Calculated properties

1. Zr$_{5}$Zn$_{2}$ (space group I4/mmm, no. 139): r²SCAN minimum over directions of the r2SCAN phonon-limited resistivity ρ at 300 K 50.60 μΩ-cm, resistivity anisotropy ρ$_{max}$/ρ$_{min}$ (r2SCAN) 2.84, ρ$_{ph}$(77 K) from Ziman's formula with r2SCAN 12.11 μΩ-cm, temperature coefficient of the phonon-limited resistivity at 300 K in r2SCAN 0.351 % per K, τ$_{Drude}$ (300 K, r2SCAN) 5.2 fs, r2SCAN plasma frequency 3.81 eV
2. WB$_{2}$S$_{4}$ (space group P3, no. 143): r2SCAN+rVV10 ρ 4.89 g/cm3, signed distance to the hull of all other phases (positive above) 22 meV/atom, cohesion energy 5.41 eV per atom
3. Ni$_{3}$PdSi$_{4}$ (space group P2$_{1}$/m, no. 11): r²SCAN modulus of elasticity in shear 80 GPa, Young modulus 208 GPa
4. Cu9Cd3SnAs3S13 (space group R3), temperature: 300: Boltzmann equation in PET-MAD, on a structure that the potential relaxed and DFT didn't off-diagonal fraction κ$_{OD}$/κ$_{L}$ at 300 K (phonon Boltzmann transport, MLFF) 41.07 %, 4ph share of the total scattering rate of heat-carrying phonons at 300 K (phonon BTE with an ML potential) 19.5 %, phonon mean free path at 50% cumulative lattice thermal conductivity at 300 K (BTE, machine-learning potential) 18.6 nm, MLIP lattice thermal conductivity in the a direction at 300 K from the phonon BTE 0.54 W/m·K, MLIP-based phonon thermal conductivity in the b direction at 300 K from Boltzmann transport theory 0.54 W/m·K, phonon thermal conductivity along the c axis at 300 K from the BTE with an ML potential 0.63 W/m·K
5. AlRhSe$_{3}$ (space group Pnma, no. 62), temperature: 300: Boltzmann equation in PET-MAD, on a structure that the potential relaxed and DFT didn't orientationally averaged κ$_{ph}$ at T = 300 K from the BTE with MLIP force constants 10.81 W/m·K, largest principal value of the lattice thermal conductivity tensor at 300 K (machine learning interatomic potential, phonon BTE) 22.65 W/m·K, lattice contribution to the thermal conductivity at 300 K, minimized over direction (Boltzmann equation, ML interatomic potential) 4.80 W/m·K, highest-to-lowest directional ratio of lattice thermal conductivity κ$_{l}$ at 300 K obtained by solving the BTE with a machine learning potential (MLP) 4.72, isotropic average of κ$_{l}$ at 300 K in the absence of isotopic disorder (MLFF-based Boltzmann transport calculation) 11.35 W/m·K, phonon ⟨Γ/ω⟩ at 300 K (MLIP, BTE) 0.50 %
6. Pa$_{3}$C (space group Immm, no. 71), (011) face: r2SCAN+rVV10 surface energy per unit area 1.80 J/m2
7. Zr$_{4}$S$_{5}$ (space group C2/m, no. 12): r²SCAN bulk elastic modulus 87 GPa
8. CaMgZn$_{4}$Al$_{4}$Ge$_{4}$ (space group P$\bar{3}$m1, no. 164): r²SCAN modulus of elasticity in shear 45 GPa, Young modulus 109 GPa
9. Sr$_{3}$NiO$_{4}$ (space group Cmcm, no. 63): r2SCAN+rVV10 bulk elastic modulus 103 GPa
10. marcasite FeS2 (space group Pnnm), (101) surface, no spin: r²SCAN ionization potential 4.95 eV
11. SrTb2S4 (space group Pnma): r2SCAN+rVV10 ρ 5.19 g/cm3, signed distance to the hull of all other phases (positive above) -21 meV/atom; vs experiment: density 5.16 g/cm³ (CaFe2O4 type, X-ray density)
12. Ba$_{2}$LaTaO$_{6}$ (space group P2$_{1}$/c, no. 14): HSE formation energy -3.19 eV per atom
13. ScNb$_{3}$O$_{6}$ (space group P6$_{3}$22, no. 182): r²SCAN ε$_{∞}$ 9.30, wavenumber of the lowest optical phonon at the Γ point 85 cm^-1, highest Γ-point phonon frequency including LO–TO splitting 718 cm^-1
14. BaSrBiInO6 (space group P21), start: HSE06, carriers: electrons: G0W0@HSE06 G0W0 electron effective mass along the lightest direction 0.33 m0, electron effective mass m* from one-shot GW along the axis of largest mass 0.41 m0, assured electron density-of-states effective mass (G0W0) 0.36 m0, G₀W₀ conduction-band complexity factor 1, assured N$_{v}$*K* for electrons from one-shot GW 1
15. Cs$_{6}$Ta$_{5}$ReOCl$_{4}$F$_{30}$ (space group P1, no. 1), (001) face: r2SCAN+rVV10 (remark: perhaps lowered by a distortion) surface energy per unit area 0.17 J/m2
16. Sb$_{2}$TeSe$_{2}$ (space group Pnma, no. 62), (301) face: r2SCAN+D4 surface energy per unit area 0.20 J/m2